Computed values

When Rb2Ni3Se4 (Fddd) is calculated with r²SCAN, the E_form is -0.76 eV per atom. When Sc2ZrCu3Al3 (Amm2) is calculated with r²SCAN, the E_form is -0.49 eV per atom. When 1:2 ordered perovskite barium magnesium tantalum oxide is calculated with r²SCAN, the E_form is -3.31 eV per atom. When Ba5Ge3F (I4/mcm, #140) is calculated with r²SCAN, the E_form is -1.25 eV per atom. When Tb7RuI12 (R-3, #148) is calculated with r²SCAN+rVV10, the E_form is -1.43 eV per atom. We ran r²SCAN on TiCo10B3 (Fm-3m, #225) and found that its E_form is -0.19 eV per atom. When Ba2PdH2S10O34 (P-1, #2) is calculated with r²SCAN, the E_form is -1.49 eV per atom. We ran r²SCAN on Y2NiIr4Si3 (P-4m2, #115) and found that its E_form is -1.01 eV per atom. We ran r²SCAN+rVV10 on CsRb2TaPo4 (I-42m, #121) and found that its E_form is -0.70 eV per atom. When InCrSe3 (P21/m, #11) is calculated with r²SCAN+rVV10, the E_form is -0.71 eV per atom. We ran r²SCAN on BaPdAuGaSn (P4/nmm, #129) and found that its E_form is -0.69 eV per atom. We ran r²SCAN on Ni2PdSi2 (P4/mbm) and found that its E_form is -0.51 eV per atom. We ran r²SCAN+rVV10 on Ba6Ga2I3Br (C2/m, #12) and found that its E_form is -1.28 eV per atom. When BiSeAt (P3m1, #156) is calculated with r²SCAN+rVV10, the E_form is -0.41 eV per atom. When ScPtAlSi (C2/m, #12) is calculated with r²SCAN, the E_form is -1.00 eV per atom. We ran r²SCAN on Ba2Rh3PtSb4 (P-4m2, #115) and found that its E_form is -0.80 eV per atom. We ran r²SCAN on AcPdTeO6 (P-31c, #163) and found that its E_form is -1.75 eV per atom. When ScZr2AlC (P4/mmm, #123) is calculated with r²SCAN, the E_form is -0.65 eV per atom. When LaYPd4Ga2 (P-6m2, #187) is calculated with r²SCAN, the E_form is -0.89 eV per atom. When Al4Sb3As (P-43m, #215) is calculated with r²SCAN+rVV10, the E_form is -0.30 eV per atom. We ran r²SCAN on Ta3Pt4 (I4/mmm, #139) and found that its E_form is -0.73 eV per atom. When Cs2HgGeS4 (C2) is calculated with r²SCAN+rVV10, the E_form is -0.90 eV per atom. When YCoAl (P-62m) is calculated with r²SCAN, the E_form is -0.33 eV per atom. We ran r²SCAN on La4RuIr (Cmmm, #65) and found that its E_form is -0.48 eV per atom. When Mg2Ir3Si (Cmmm, #65) is calculated with r²SCAN, the E_form is -0.61 eV per atom. We ran r²SCAN on Li3La2CeS6 (C2/m, #12) and found that its E_form is -2.07 eV per atom. When SrCa2MoO6 (P21/c, #14) is calculated with r²SCAN, the E_form is -2.87 eV per atom. When CmOI (P4/nmm) is calculated with r²SCAN+rVV10, the E_form is -2.87 eV per atom. We ran r²SCAN on YScMgRu (P4mm, #99) and found that its E_form is -0.34 eV per atom. We ran r²SCAN on BaAgAl3 (I4mm, #107) and found that its E_form is -0.27 eV per atom. When Sr2RuTaO6 (Fm-3m, #225) is calculated with r²SCAN, the E_form is -2.75 eV per atom. We ran r²SCAN+rVV10 on NaLiCeSe3 (P21/m, #11) and found that its E_form is -1.62 eV per atom.